Simulation summary

ordered Ge₀.₇₅Si₀.₂₅ (P3m1, no. 156), -3% (0001) biaxial strain; GFN1-xTB (tight binding); energy relative to the unstrained cell 22.09 meV/atom; mean in-plane stress, positive in tension -5.217 GPa
cubic GaN, uniaxially strained by +1.5% along [111]; MACE-MPA-0+D3(BJ) (machine-learned potential); energy relative to the unstrained cell 2.747 meV/atom; uniaxial stress, positive in tension 5.171 GPa
Fe₄PtNi₃ (C2/m, no. 12), -1% (001) biaxial strain; PET-OMat-S (machine-learned potential); energy relative to the unstrained cell 2.990 meV/atom; mean in-plane stress, positive in tension -4.106 GPa
HfZrTi₂O₈ (C222, no. 21), +1.5% (001) biaxial strain; GGA-PBE; energy relative to the unstrained cell 3.288 meV/atom; mean in-plane stress, positive in tension 2.852 GPa
ordered W₀.₇₅Mo₀.₂₅O₃ (I4mm, no. 107), uniaxially strained by +1.6% along [001]; PET-OMat-S (machine-learned potential); energy relative to the unstrained cell 1.904 meV/atom; uniaxial stress, positive in tension 2.491 GPa
Se (Pmma, no. 51), +1.5% (001) biaxial strain; r2SCAN+D3(BJ) (remark: doubtful); energy relative to the unstrained cell 5.130 meV/atom
Nb₃WO₈ (P2/m, no. 10), uniaxially strained by -2% along [010]; GGA-PBEsol (remark: doubtful); energy relative to the unstrained cell 4.378 meV/atom
cubic BaTiO₃ (Pm-3m, no. 221), -2% (111) biaxial strain; GGA-PBE; energy relative to the unstrained cell 12.84 meV/atom; mean in-plane stress, positive in tension -7.835 GPa
Ba3ZrHf2O9 (P4/mmm), +1.5% uniaxial strain along [001]; PET-MAD-S 1.6+D3(BJ) (machine-learned potential); energy relative to the unstrained cell 2.933 meV/atom; uniaxial stress, positive in tension 4.225 GPa
Ba₂TiSnO₆ (P4/mmm, no. 123), +2% (001) biaxial strain; rigid-ion Morse (force field); energy relative to the unstrained cell 8.005 meV/atom; mean in-plane stress, positive in tension 4.618 GPa
LiGaAsCl (I2₁2₁2₁, no. 24), +2% equibiaxial strain in (010), other strain components zero; PET-MAD-S 1.6+D3(BJ) (machine-learned potential); energy relative to the unstrained cell 3.611 meV/atom; mean in-plane stress, positive in tension 1.243 GPa
Pt₂S₂SeTe (C2/m, no. 12), uniaxially strained by -1% along [010]; r2SCAN+D3(BJ); energy relative to the unstrained cell 0.663 meV/atom; uniaxial stress, positive in tension -1.131 GPa
Ga₄TeSe₂S (P3m1, no. 156), +1.5% (0001) biaxial strain; PBE+D3(BJ); energy relative to the unstrained cell 3.320 meV/atom; mean in-plane stress, positive in tension 1.468 GPa
ordered Mg₀.₇₅Cd₀.₂₅ (Pm-3m, no. 221), uniaxially strained by +1.6% along [001]; CHGNet 0.3.0 (machine-learned potential); energy relative to the unstrained cell 0.240 meV/atom; uniaxial stress, positive in tension 0.236 GPa
MnFe₂Ni₂ (P4/mmm, no. 123), uniaxially strained by -0.75% along [001]; PET-OMat-S (machine-learned potential); energy relative to the unstrained cell 0.276 meV/atom; uniaxial stress, positive in tension -1.032 GPa
Pu2C3-type La₂C₃, uniaxially strained by -1% along [111]; MACE-MPA-0 (machine-learned potential); energy relative to the unstrained cell 0.550 meV/atom; uniaxial stress, positive in tension -1.040 GPa
ordered Ba₀.₈Ca₀.₂O (I4/mmm, no. 139), +1.6% (100) biaxial strain; rigid-ion Morse (force field); energy relative to the unstrained cell 3.368 meV/atom; mean in-plane stress, positive in tension 1.697 GPa
high quartz (SiO₂), +0.75% (10-10) biaxial strain; MACE-MPA-0 (machine-learned potential); energy relative to the unstrained cell 1.056 meV/atom; mean in-plane stress, positive in tension 1.611 GPa
Cu₂ZnO₄ (I4₁/a, no. 88), +0.5% (110) biaxial strain; PET-OMAD-S (machine-learned potential); energy relative to the unstrained cell 0.244 meV/atom; mean in-plane stress, positive in tension 0.830 GPa
Si₂GeO₆ (C222, no. 21), -2% (100) biaxial strain; rigid-ion Morse (force field); energy relative to the unstrained cell 7.057 meV/atom; mean in-plane stress, positive in tension -3.773 GPa
CsSr₂AsCl₂ (P-6m2, no. 187), +2.25% [0001]/[1-100] shear strain; GGA-PBEsol; energy relative to the unstrained cell 0.607 meV/atom; shear stress 0.259 GPa
MoSe2, sheet, +3% biaxial strain in its plane; GGA-PBEsol; energy relative to the unstrained cell 21.77 meV/atom; mean in-plane stress, positive in tension 3.662 N/m
TiSnTaS₆, freestanding sheet, in-plane ε_xx = ε_yy = +1.2%; PET-MAD-S 1.6 (machine-learned potential); energy relative to the unstrained cell 3.031 meV/atom; mean in-plane stress, positive in tension 0.947 N/m
Ru₂Cu₃ (R-3m, no. 166), -1.5% equibiaxial strain in (0001), other strain components zero; CHGNet 0.3.0 (machine-learned potential); energy relative to the unstrained cell 8.043 meV/atom; mean in-plane stress, positive in tension -7.335 GPa
InGaPAs (P3m1, no. 156), +2.4% equibiaxial strain in (0001), other strain components zero; r2SCAN meta-GGA; energy relative to the unstrained cell 12.76 meV/atom; mean in-plane stress, positive in tension 3.416 GPa
wurtzite SiGe (P63mc), +1.2% biaxial strain in the (0001) plane; DFT-LDA; energy relative to the unstrained cell 3.906 meV/atom; mean in-plane stress, positive in tension 2.482 GPa
C, freestanding sheet, in-plane ε_xx = ε_yy = -0.5%; TPSS; energy relative to the unstrained cell 2.051 meV/atom; mean in-plane stress, positive in tension -2.128 N/m
Ruddlesden–Popper Li₂La₂Ti₃O₁₀, +2% equibiaxial strain in (110), other strain components zero; PET-OMat-S (machine-learned potential); energy relative to the unstrained cell 8.197 meV/atom; mean in-plane stress, positive in tension 5.340 GPa
NiPt (P-6m2, no. 187), uniaxial strain ∥ [0001]: +3.6%, transverse dimensions constant; vdW-DF-C09 (remark: doubtful); energy relative to the unstrained cell 19.18 meV/atom
Pd₃Ag₃Sn₂ (Pmm2, no. 25), -2.4% equibiaxial strain in (100), other strain components zero; PET-MAD-S 1.6 (machine-learned potential); energy relative to the unstrained cell 15.96 meV/atom; mean in-plane stress, positive in tension -6.546 GPa
GaAl₅Sb₆ (Pm, no. 6), +3.38% [010]/[100] shear strain; PET-OMAD-S (machine-learned potential); energy relative to the unstrained cell 3.189 meV/atom; shear stress 1.046 GPa
wurtzite GaAs (P63mc), +1.2% uniaxial strain along [11-20]; GGA-PBE; energy relative to the unstrained cell 1.081 meV/atom; uniaxial stress, positive in tension 1.212 GPa